First-principles data

At the r2SCAN, of the electrons alone, at long wavelengths level, trirutile zinc tantalate shows a birefringence of 0.079 and a refractive index of 2.257.

At the r2SCAN, of the electrons alone, at long wavelengths level, tetragonal Cd3SiO5 (cadmium oxyorthosilicate) (#129) shows a birefringence of 0.018 and a refractive index of 2.007.

At the HSE06, of the electrons alone, at long wavelengths level, tetragonal HfSiO4 (hafnium(IV) silicate) (#141) shows a birefringence of 0.056 and a refractive index of 1.880.

According to r2SCAN, of the electrons alone, at long wavelengths, triclinic zirconium tin oxide (Zr3SnO8) (#1) has a birefringence of 0.096 and a refractive index of 2.167.